First-principles data

alpha-cristobalite SiO$_2$ (101) surface carrying 4.9 × 10¹⁴ single silanols/cm², band of the rock of CH2 bonded to C and N (mixed with the rock of CH3 bonded to C; the 3rd highest in wavenumber of 3 such; 3 modes per cell) at the reacting site after the step O-H* + Hf(NEt2)4 → O-Hf(NEt2)3* + HNEt2, 1.6 nm² cell
functional: rev-vdW-DF2
remark: such values missed their lab check in r2SCAN+rVV10; the product may have lower forms
intensity-weighted mean harmonic frequency: 761 1/cm